First-principles data

[PBE0-D3(BJ)//ωB97X-D3(BJ)] gaseous BH(NHMe)2, name: bis(methylamino)borane (remark: not checked against measurements): adiabatic IP = 8.01 eV
[B2GP-PLYP-D3(BJ)//ωB97X-D3(BJ)] gaseous ZrS, name: zirconium monosulfide (remark: not checked against measurements; a ground state's spin is unsure): adiabatic IP = 6.84 eV
[ωB97M-V//ωB97X-D3(BJ)] gaseous SiH3NHSiH2 (remark: not checked against measurements): adiabatic IP = 6.51 eV
[CCSD(T)//ωB97X-D3(BJ)] gaseous TaI5, name: tantalum pentaiodide (remark: not checked against measurements): adiabatic IE with rearrangement upon ionization = 8.17 eV, EA_ad = 3.08 eV
[r2SCAN-D4//ωB97X-D3(BJ)] gaseous Al(iPr)3, name: triisopropylaluminium: adiabatic IP = 7.36 eV
[r2SCAN-D4//ωB97X-D3(BJ)] gaseous styrene: adiabatic IP = 8.07 eV
[PBE0-D3(BJ)//ωB97X-D3(BJ)] gaseous GeS2, name: germanium disulfide (remark: not checked against measurements): adiabatic IP = 9.90 eV, vertical electron affinity = 0.68 eV, EA_ad = 2.04 eV, first VDE of the corresponding monoanion = 2.91 eV
[r2SCAN-D4//ωB97X-D3(BJ)] gaseous RuO, name: ruthenium monoxide (remark: not checked against measurements; a ground state's spin is unsure): adiabatic IP = 9.14 eV
[CCSD(T)//ωB97X-D3(BJ)] gaseous CH2NH2, name: aminomethyl radical: adiabatic IP = 6.22 eV
[CCSD(T)//ωB97X-D3(BJ)] gaseous AlMe(nBu), name: butyl(methyl)aluminium: adiabatic IP = 5.66 eV
[CCSD(T)//ωB97X-D3(BJ)] gaseous GaMe, name: methylgallium (remark: not checked against measurements): adiabatic IP = 7.89 eV
[PBE0-D3(BJ)//ωB97X-D3(BJ)] gaseous SnCl3(OiPr), name: trichloro(isopropoxo)tin (remark: not checked against measurements; the ion is at best metastable): adiabatic IP = 9.47 eV
[PBE0-D3(BJ)//ωB97X-D3(BJ)] gaseous AlF(NH2)2, name: diamidofluoroaluminium (remark: not checked against measurements): adiabatic IP = 9.35 eV
[r2SCAN-D4//ωB97X-D3(BJ)] gaseous AlH2(NEtMe), name: (ethylmethylamido)dihydridoaluminium (remark: not checked against measurements): adiabatic IP = 7.77 eV
[ωB97M-V//ωB97X-D3(BJ)] gaseous AlCl2(C2H4), name: dichloro(ethylene)aluminium (remark: not checked against measurements): adiabatic IP = 7.11 eV
[ωB97M-V//ωB97X-D3(BJ)] gaseous Al(SiCl3)Cl, name: chloro(trichlorosilyl)aluminium (remark: not checked against measurements): adiabatic IP = 7.09 eV
[PBE0-D3(BJ)//ωB97X-D3(BJ)] gaseous NiCl2(SMe2), name: dichloro(dimethyl sulfide)nickel (remark: not checked against measurements; a ground state's spin is unsure): adiabatic IP = 9.05 eV
[ωB97M-V//ωB97X-D3(BJ)] gaseous OBr2, name: oxygen dibromide: adiabatic IP = 10.11 eV
[PBE0-D3(BJ)//ωB97X-D3(BJ)] gaseous InMe(NH2)2, name: diamido(methyl)indium (remark: not checked against measurements; a structure keeps a stray imaginary mode): adiabatic IP = 8.02 eV
[CCSD(T)//ωB97X-D3(BJ)] gaseous AsHCl2, name: dichloroarsine (remark: not checked against measurements): adiabatic IP = 10.03 eV, EA_ad = 1.68 eV, first VDE of the corresponding monoanion = 3.78 eV
[ωB97M-V//ωB97X-D3(BJ)] gaseous CH3CHNCH(CH3)CH2CH3 (remark: not checked against measurements): adiabatic IP = 8.41 eV
[ωB97M-V//ωB97X-D3(BJ)] gaseous BBr2(PMe3), name: dibromo(trimethylphosphine)boron (remark: not checked against measurements): adiabatic IP = 5.42 eV
[ωB97M-V//ωB97X-D3(BJ)] gaseous YCl(OiPr), name: chloro(isopropoxo)yttrium (remark: not checked against measurements): adiabatic IP = 5.84 eV
[ωB97M-V//ωB97X-D3(BJ)] gaseous Si(OMe)(OtBu), name: (tert-butoxo)(methoxo)silicon (remark: not checked against measurements): adiabatic IP = 8.26 eV